First-principles data

Crystal & Symmetry & Method & Lowest optical phonon at the zone centre (negative if imaginary) [cm⁻¹] & Mean electronic relative permittivity & Long-wavelength refractive index (mean over directions) & Birefringence (extraordinary less ordinary index) \\
\hline
ScGaAl2N4 & P-42m & PBEsol & 206.7 & 5.706 & 2.389 & 0.015 \\